Computed values

DFT-HSE06 gives S on As's site next to Te on As's site in zinc-blende GaAs (F-43m) a total magnetic moment in charge state +2 of 0 μB.
r2SCAN+rVV10 with HSE06 band edges predicts that Se vacancy in Ga4Se3S (P63mc) (site 2a at 0 0 0.36) has an E_ZPL (hole capture, initial charge -1) of 1.25 eV, a reorganisation energy λ for hole capture by a centre of charge -1 of 0.40 eV, an average phonon energy ⟨ħω⟩ for hole trapping at a defect of charge -1 of 19 meV, a Huang–Rhys factor S (lower bound, hole capture, q = -1) of 20.6, a crossing-point barrier for nonradiative multiphonon hole capture by the center in charge state -1 of 0.46 eV and a PL band maximum ħω_max for radiative capture of a VBM hole in charge state -1 of 0.85 eV.
r2SCAN with HSE06 band edges gives substitutional Al on the Ge site in Ge2ON2 (Cmc21, orthorhombic) (remark: further charges may be stable) an ε(0/-) − Ev of 1.39 eV and an Ec − ε(0/-) of 3.04 eV.
DFT-r2SCAN gives the (100) surface of Na2Te2O5 (C2/c) (ending in O over NaO) an O surface-atom displacement along the outward normal, referenced to the slab center of 0.04 Å.
DFT-r2SCAN gives Ti3VC4 (Cmmm, orthorhombic) a shortest V–C distance of 2.11 Å and a shortest Ti–C distance of 2.14 Å.
DFT-HSE06 predicts that substitutional F on the Se site in CdZn3Se4 (P-4m2, tetragonal) (Wyckoff site 2g, x = 0, y = 0.5, z = 0.14) has an ε(+/-) − Ev of 1.56 eV and an Ec − ε(+/-) of 0.54 eV.
r2SCAN+rVV10 predicts that the (100) surface of BaBi3 (Pm-3m) (ending in half a plane of Bi over BaBi) has a Bi surface-atom displacement along the outward normal, referenced to the slab center of 0.11 Å.
r2SCAN+rVV10 with HSE06 band edges predicts that a vacancy on the Ag sublattice in AgMg2AlTe4 (I-42m, tetragonal) (remark: further charges may be stable) has a number of unpaired electrons (q = 0) of 1 and a number of unpaired electrons (q = -1) of 0.00.